When the (100) surface of Ta4AlSi (I422) (9.3 Å film) is calculated with r²SCAN+SOC, the density of states within about 0.2 eV of the Fermi level is 0.778 states/eV per atom.
We ran PBEsol on a (100)-oriented YRh3P surface (I4mm) (5.9-Å-thick slab) and found that its density of states within about 0.2 eV of the Fermi level is 0.649 states/eV per atom.
We ran BEEF-vdW on a (010)-oriented CuInGa3 surface (P21/m) (7.8-Å-thick slab) and found that its work function is 4.39 eV.
When a neutral indium-site vacancy (site 7 of 8) in In8N5As3 (P3m1) (48-atom host supercell, chemical potentials taken from the elemental phases) is calculated with r²SCAN+SOC, the formation energy is 4.09 eV.
We ran PBEsol on an iridium dopant on a tungsten site in WAl12 (Im-3) (site fraction 1/4) (remark: doubtful) and found that its substitution energy is -1.60 eV.
When Co2Ni2Cu (P-3m1) is calculated with EAM (force field), the elastic constant C44 is 60.07 GPa, the Poisson's ratio (Hill average) is 0.310, the longitudinal speed of sound in a polycrystal is 5.377 km/s, the transverse speed of sound in a polycrystal is 2.820 km/s and the elastic Debye temperature is 419.9 K.
We ran LDA on a (001)-oriented SnTe3 surface (P4/nmm) (12.9-Å-thick slab) (remark: doubtful) and found that its density of states within about 0.2 eV of the Fermi level is 0.568 states/eV per atom.
When the (001) surface of Pt2Ni (I41/amd) (11.4 Å film) is calculated with PBEsol, the magnetic moment is 0.49 μB/atom.
We ran PBEsol on the (010) surface of Mg13Mn (C2/m) (8.7 Å film) (remark: not the ground state) and found that its work function is 3.48 eV.
We ran HISS on the (100) surface of In2GaAlTe4 (I-42m) (4.1 Å film) and found that its ionization potential is 5.73 eV.
We ran r2SCAN on a (100)-oriented Au3Ge2 surface (P-1) (4.9-Å-thick slab) and found that its surface energy is 0.58 J/m2.
We ran r2SCAN on a (11-20)-oriented HgAsP surface (P3m1) (10.5-Å-thick slab) (remark: doubtful: it includes the strain energy of another functional's geometry) and found that its surface energy is 0.49 J/m2.
We ran vdW-DF-cx on a (001)-oriented AuCuIn surface (I4/mmm) (20.4-Å-thick slab) and found that its work function is 4.22 eV.
When a neutral Cu-on-S antisite in BaCu3S3 (Pm-3n) (28-atom cell, from the pure elements) is calculated with MACE-MPA-0 (machine-learned potential), the formation energy is 2.27 eV.
When Ga substituting for In (next to 2 As and 2 Te) in AgIn3As2Te2 (P-4m2) (1 in 12) is calculated with PBEsol, the substitution energy is -0.02 eV.
We ran rev-vdW-DF2 on the (100) surface of TiMo2Al2 (P4/mbm) (13.5 Å film) and found that its calculated band gap is 0.00 eV.